With DFT (LDA), we obtain for lanthanum-doped wurtzite Al0.75Sc0.25N (16.7% of cation sites) ((0001) film at 0% biaxial strain, one quasi-random Al28Sc12La8N48 cell, lowest unconstrained path found for polarization reversal in 48 formula units) (remark: not checked against measurements) a ΔE_sw (switching barrier) of 31.5 meV per formula unit.

With r2SCAN+rVV10, we obtain for polar orthorhombic Hf0.5Zr0.5O2 (space group Pca2₁) ((001) film at -3% biaxial strain, one quasi-random Hf16Zr16O64 cell, uniform polarization reversal with oxygen crossing the cation planes, through Pbcm) (remark: not checked against measurements) a ΔE_sw (switching barrier) of 109.3 meV per formula unit and a half the switched polarization along c of 64.8 μC/cm2.